## monoclinic InGaZnO4 in P2/m, N on the O site neighboring W on the In site (N_O–W_In), Ga and Zn ordered in rows, charge +2, Cs symmetry, local vibrational mode: the only one, mainly a stretch of W-N
DFT (r2SCAN) results
remark: its lab check passed, but had no case like this
change in harmonic vibrational frequency on ¹⁵N labelling of the ¹⁴N atom of the defect: -26.7 cm-1

## NH2/NH-terminated amorphous Si3N4 (4.3 NH2/nm², 4.3 NH/nm²), full inhibitor layer of octylphosphonic acid (bound by OctPO3H2 + NH2* → PC8H18O3* + NH3), 1.16 nm² cell, 4.3 molecules per nm²
r²SCAN+rVV10 results
remark: this method missed its lab check on layers' densities and losses; one patch of a glass that a learned potential made; the slab has a lower form
reaction energy per molecule, averaged over the layer: -1.71 eV
ΔE_rxn for re-adsorbing the most weakly bound molecule: -1.69 eV

## intermediate in the aqueous cleavage of the Ge-H bond of Ge(GeH3)2F-H (a cluster model of germanium) by HF2⁻, 3 further explicit waters, etchant at 1 mol/L, associative path; at this point: adduct
ωB97M-V/SMD//B3LYP-D4 results
WBI of the Ge–H bond to the leaving group: 0.94
charge of the central Ge in Knizia's intrinsic atomic orbital scheme: 0.60 e
IAO partial charge of the leaving hydrogen atom: -0.09 e

## the gas-phase dissociative electron attachment e⁻ + AcOnBu → CH3C(O)OCH2 + nPr⁻, parent molecule: butyl acetate
ωB97M-V//ωB97X-D3(BJ) results
remark: not checked against measurements; a structure keeps a stray imaginary mode
reaction threshold energy from thermochemistry at 0 K: 3.82 eV

## bare Ru(0001) surface, reaction Et2S2 → C2H5S* + C2H5S* (Et2S2 = diethyl disulfide), 1.01 nm² cell
optB88-vdW//r²SCAN+rVV10 results
remark: not checked against measurements
reaction energy from the separated reactants to the adsorbed products, with the surface annealed: -4.54 eV

## a-InGaZnO (In:Ga:Zn = 5:1:6), In atom (bonded to 5 O at 2.07 to 2.23 Å), defect-free, quenched sample 1
HSE06 on r²SCAN geometries results
remark: such values missed their lab check, which had only other elements; a learned potential made the glass; the sign means little, as η is near 1
¹¹⁵In quadrupole coupling C_Q (eQV_zz/h): 226 MHz

## HI adsorbed on Mo(111)
optB88-vdW//rev-vdW-DF2 results
remark: the same calculation in rev-vdW-DF2 missed its lab check on binding energies
harmonic Gibbs free energy of adsorption at 10 Pa and 200 °C: 0.31 eV
harmonic Gibbs free energy of adsorption at 10 Pa and 300 °C: 0.53 eV
harmonic Gibbs free energy of adsorption at 10 Pa and 400 °C: 0.75 eV

## (10-10)-oriented 180° domain wall in Al0.667Sc0.167Ga0.167N with the wurtzite structure, the zigzag inversion boundary IDB*, one random arrangement of 216 sites
LDA on r²SCAN+rVV10 geometries results
remark: not checked against measurements
EDW: 214 mJ/m²
mean DW migration barrier, planar wall, per step: 433 mJ/m²